{"compound": "reaction Cu(acac)2(g) + HCHO(g) → Cu(s) + 2 CH3CCH(g) + 2 CH2CO(g) + CO(g) + 2 H2O(g)", "system": "acac: acetylacetonate", "method": "r²SCAN+rVV10//rev-vdW-DF2", "remark": "this method missed its lab check, putting depositions too far uphill", "ZPE-uncorrected reaction energy (electronic energies only) [eV]": 6.58, "free energy of reaction, ΔGr, at 200 °C and a partial pressure of 1 bar for each gas [eV]": 2.19, "free energy of reaction, ΔGr, at 300 °C and a partial pressure of 1 bar for each gas [eV]": 1.36, "free energy of reaction, ΔGr, at 400 °C and a partial pressure of 1 bar for each gas [eV]": 0.55}